Simulation summary

SOGGA predicts that Ti₂BTe (R3̄m) has a N(E) within ~0.2 eV of EF of 0.656 states/eV per atom and a ⟨vF⟩ of 3.351 10⁵ m/s.